Calculated properties

Formula	Symmetry	Case	Functional	Remark	Electron effective mass [m_e]
rhombohedral AlInO3	R-3c	-	DFT (PBE)	-	0.28
ZnSnO2	I4mm	-	DFT (PBEsol)	-	0.24
alpha-hexaboron monoxide	-	uniaxially strained by +1.6% along [1-100]	PBEsol+D3(BJ)	-	0.34
monoclinic cuprous tetrachloroaluminate	P2/m	-	PBE+D3(BJ)	-	0.47
orthorhombic SnTi2O6	C222	-	DFT (PBE)	doubtful	1.68
tetragonal Zn3SeTe2	I-4m2	uniaxially strained by +2.4% along [001]	rev-vdW-DF2	-	0.08
cubic lanthanum aluminium oxide	Pm-3m	uniaxially strained by +1% along [110]	DFT (PBEsol)	-	0.52
rhombohedral Ga4InP5	R3m	P = 0.5 GPa	DFT (PBEsol)	doubtful: the result may have an error that comes from the set-up or the analysis	0.14
monoclinic Mg6SeTe5	Cm	-	DFT (PBEsol)	-	0.17
tetragonal HfGe3O8	P-42m	constrained to the HfSn3O8 lattice	r2SCAN meta-GGA	-	0.17
tetragonal Li2HCl	P4/mbm	-	DFT (PBE)	-	0.47
tetragonal PbTlI2Br	P4/mmm	-	AM05	-	0.15
monoclinic Ti3ZrO8	Cm	(010) plane strained biaxially by +3%	DFT (PBEsol)	-	0.82
ZrTiO4	Cm	+0.8% uniaxial strain along [010]	DFT (PBEsol)	doubtful	4.75
monoclinic SrBaP4O12	P2/m	-	DFT (PBEsol)	-	0.54
delafossite AgLuO2	-	-	r2SCAN meta-GGA	-	0.52
TiGeSiO6	P2	-1% biaxial strain in the (001) plane	DFT (PBEsol)	-	2.83
beta-trigermanium tetranitride	P6_3/m	-	BLYP	-	0.24
trigonal GeSi11	P3m1	-	DFT (PBE)	-	0.28
delafossite InAgO2	R-3m	on the lattice of LuAgO2	r2SCAN meta-GGA	-	0.31
Sn2S3Se	Imm2	-2.4% uniaxial strain along [100]	GLLB-SC	-	0.41
tetragonal Ga6ZnSiN8	P-42m	-	AM05	-	0.19
rhombohedral B4N3P	R-3m	shear strain of +3% between the [1-100] and [11-20] directions	DFT-LDA	-	0.67
tetragonal MgGeO2	P4mm	-	rev-vdW-DF2	-	0.71